A Zr-for-Al substitution (Zr_Al) in θ-CuAl2 [I4/mcm, tetragonal] (3.12% Zr) was studied in DFT (r2SCAN), where its density of states within about 0.4 eV of the Fermi level equals 0.273 states/eV per atom.